- ScInAl2O6 in R3: GGA-PBEsol incompressibility 186 GPa
- Ca2TiSnO6 in R3: GGA-PBEsol incompressibility 139 GPa
- Hf2SnPbSi4O16 in Imm2: SevenNet-l3i5 (machine-learned potential) incompressibility 204 GPa
- VMoCoNi3 in C2: PET-OMat-S (machine-learned potential) incompressibility 214 GPa
- K3AuO in Pm-3m: GGA-PBEsol incompressibility 21 GPa
- Mg4AsBr5 in P-62m: r²SCAN incompressibility 31 GPa
- PtPdGeSi in Pmc2_1: PET-OMAD-S (machine-learned potential) incompressibility 158 GPa
- W2MoS5Se in Cm: PET-MAD-S 1.6+D3(BJ) (machine-learned potential) incompressibility 58 GPa
- MnCrIr6Si8 in R3: PET-OMat-S (machine-learned potential) incompressibility 136 GPa
- Co2NiAgAl4 in Pmmm: MACE-MPA-0 (machine-learned potential) incompressibility 158 GPa
- ordered Hg0.4Zn0.6S in R3m: Stillinger-Weber (force field) incompressibility 86 GPa
- cesium strontium fluoride (CsSrF3) in Pm-3m: PET-MAD-S 1.6 (machine-learned potential) incompressibility 44 GPa
- Al2Ga2Sb3Bi in Pmm2: GGA-PBEsol incompressibility 49 GPa
- ordered Mg0.75Cd0.25O in Pm-3m: GGA-PBEsol incompressibility 155 GPa
- ordered Rb1.5K0.5HgO2 in Amm2: MACE-MPA-0 (machine-learned potential) incompressibility 29 GPa
- ordered Ga0.6Al0.4P0.6As0.4 in R3m: PET-OMat-S (machine-learned potential) incompressibility 71 GPa
- MgRuO3 in R3c: MACE-MPA-0 (machine-learned potential) incompressibility 174 GPa
- Mg12CdAgIn2 in I4/mmm: MACE-MPA-0 (machine-learned potential) incompressibility 39 GPa
- ordered Al0.5In0.5N in P-4m2: AM05 incompressibility 165 GPa
- RuNiGe2 in Pmc21: MACE-MPA-0 (machine-learned potential) incompressibility 137 GPa
- InAlO3 in R32: GGA-PBEsol incompressibility 201 GPa
- HfTiBr8 in P2: PET-MAD-S 1.6+D3(BJ) (machine-learned potential) incompressibility 13 GPa
- Cd2Hg2TeSe3 in P3m1: MACE-MPA-0 (machine-learned potential) incompressibility 37 GPa
- AgCuAl in Imm2: PET-MAD-S 1.6 (machine-learned potential) (remark: doubtful) incompressibility 108 GPa